Q: What does PBEsol give for Hf2Ta2CN3 (space group #99)?
A: The ΔHf is -1.4 eV atom⁻¹.

Task: estimate the CAM-B3LYP result for InNbO4 (indium orthoniobate) (space group #13) (+3% shear strain between [100] and [010]).
Answer: lowest zone-center optical phonon frequency (negative if imaginary) 120.2 cm⁻¹

Q: What does PBEsol give for BiNbO4 (bismuth orthoniobate) (space group #15)?
A: The static dielectric constant is 51.
Experiment gives BiNbO4 (Pnna) a static permittivity of 41 (ceramic, sintered at 920 C with ZnO-B2O3 aid, microwave frequency).

Task: estimate the PBEsol result for Ca4LaY3Zn4 (space group #8) (remark: doubtful: it relaxed to a cell whose proportions differ from the given one's by over 8%).
Answer: ΔHf -0.2 eV atom⁻¹

Task: estimate the PBEsol+D3 result for Mg2Cd2SSe2Te (space group #38) (remark: doubtful: it includes the strain energy of another functional's geometry).
Answer: ΔHf -0.8 eV atom⁻¹

Task: estimate the PET-OMAD-S (machine-learned potential) result for RbGeH3 (rubidium germyl) (space group #160) (on the lattice of CsGeH3) (remark: without LO-TO splitting).
Answer: maximum zone-center phonon frequency (no LO-TO splitting) 1679 cm⁻¹

Q: What does r²SCAN give for SiSSe (space group #9)?
A: The volume is 24 A^3/atom.

Task: estimate the BLYP result for ordered Rb1.5K0.5S (space group #115).
Answer: static dielectric constant 7